Simulation summary

DD-PBE0 on HSE06 geometries run on zinc oxide, N interstitial (N_i), charge 0, spin 1/2, about Cs symmetry, nucleus: Zn with 1 N at 1.93 Å and 3 O at 1.96 to 1.97 Å, 1.93 Å from the atom with the most spin (remark: the isotropic part lacks core polarization) finished: a_iso(⁶⁷Zn) = -25.8 MHz, axial hyperfine parameter b(⁶⁷Zn) (where A∥ = a + 2b) = -1.20 MHz
PBEsol on HSE06 geometries run on β-Ga2O3 [C2/m], Hf on Ga's site next to Zn on Ga's site, charge +1, spin 1/2, on the Ga site with 4 O at a mean 1.84 Å and the Ga site with 6 O at a mean 2.00 Å, about C1 symmetry, nucleus: Zn with 4 O at 1.90 to 1.98 Å, part of the defect, 1.98 Å from the atom with the most spin (remark: the isotropic part lacks core polarization) finished: a_iso(⁶⁷Zn) = -9.97 MHz, axial hyperfine parameter b(⁶⁷Zn) (where A∥ = a + 2b) = -2.08 MHz
DD-PBE0 on HSE06 geometries run on corundum (aluminum oxide), complex formed by substitutional Zn on the Al site and an Al vacancy defect (ZnAl–VAl), charge -2, spin 1, about C1 symmetry, nucleus: Zn with 6 O at 1.93 to 2.20 Å, part of the defect, 3.75 Å from the atom with the most spin (remark: the isotropic part lacks core polarization) finished: a_iso(⁶⁷Zn) = -11.2 MHz, axial hyperfine parameter b(⁶⁷Zn) (where A∥ = a + 2b) = 1.62 MHz
PBEsol on HSE06 geometries run on hexagonal La2O3 [P-3m1], Zn on La's site, charge +1, spin 1, about Cs symmetry, nucleus: Zn with 4 O at 2.00 to 2.09 Å, part of the defect, 3.34 Å from the atom with the most spin (remark: a lower, rearranged state exists; the isotropic part lacks core polarization) finished: a_iso(⁶⁷Zn) = -2.38 MHz, axial hyperfine parameter b(⁶⁷Zn) (where A∥ = a + 2b) = 0.02 MHz
DD-PBE0 on HSE06 geometries run on silicon, complex formed by Pt on a lattice site and Zn on a lattice site (PtSi–ZnSi), charge -1, spin 1/2, about Cs symmetry, nucleus: Zn with 3 Si at 2.35 to 2.37 Å and 1 Pt at 2.54 Å, part of the defect, 2.54 Å from the atom with the most spin (remark: sensitive to the k-mesh; rough, as it's sensitive to the k-mesh; the isotropic part lacks core polarization) finished: a_iso(⁶⁷Zn) = -8.50 MHz, axial hyperfine parameter b(⁶⁷Zn) (where A∥ = a + 2b) = 2.17 MHz
r²SCAN on HSE06 geometries run on aluminum nitride, complex formed by substitutional Hf on the Al site and substitutional Zn on the Al site (HfAl–ZnAl), charge +1, spin 1/2, about Cs symmetry, nucleus: Zn with 4 N at 1.96 to 2.19 Å, part of the defect, 2.19 Å from the atom with the most spin (remark: the isotropic part lacks core polarization) finished: a_iso(⁶⁷Zn) = -47.5 MHz, axial hyperfine parameter b(⁶⁷Zn) (where A∥ = a + 2b) = 9.35 MHz